With PBEsol, we obtain for Ag4SiCO6 (space group Pm, #6) a N(E) within ~0.4 eV of EF of 0.119 states/eV per atom, a VRH shear modulus G of 18.13 GPa, a VRH Young's modulus of 50.53 GPa, a frequency of the highest optical mode at Γ in the computed cell of 1478 cm^-1, a VRH Poisson's ratio of 0.394 and a polycrystalline longitudinal sound velocity of 4.038 km/s.

Calculations on vanadium on the Ta site in AlB2-type tantalum diboride (site fraction 1/8) with LAK yield a N(E) within ~0.4 eV of EF of 0.308 states/eV per atom.